DFT (r2SCAN) gives the (100) surface of Pd2RhTe4 (C2/m) (ending in Pd over Te) an isotropic part of the surface stress tensor (positive for tension) of -0.2 N/m.

DFT (r2SCAN) predicts that the (110) surface of LaPd3S4 (Pm-3n) (ending in half a plane of PdS2 over Pd) has an isotropic part of the surface stress tensor (positive for tension) of 0.4 N/m.

DFT (r2SCAN) predicts that the (110) surface of AgZrO(AsO4) (C2/c) (outermost layer Ag (out of AgAs), subsurface O, As (out of AgAs) and O) has an isotropic part of the surface stress tensor (positive for tension) of 1.4 N/m.

r2SCAN+rVV10 predicts that Sc2GeTe4(40-1) surface (C2/m) (outermost layer half a plane of Ge, subsurface Te) has an isotropic part of the surface stress tensor (positive for tension) of 0.4 N/m.

DFT (r2SCAN) predicts that the (130) surface of Y3GaO (Cmcm) (ending in Ga over Y) has an isotropic part of the surface stress tensor (positive for tension) of 1.3 N/m.

DFT (r2SCAN) gives Sr2LaPtO6(010) surface (P21/c) (outermost layer O, subsurface O and Sr) an isotropic part of the surface stress tensor (positive for tension) of 0.0 N/m.

r2SCAN+U predicts that AgNiF3(130) surface (Cmcm) (outermost layer Ag, subsurface F) has an isotropic part of the surface stress tensor (positive for tension) of 1.3 N/m.

DFT (r2SCAN) predicts that Co5Sn7(110) surface (I4mm) (outermost layer half a plane of Sn, subsurface Sn) has an isotropic part of the surface stress tensor (positive for tension) of -0.6 N/m.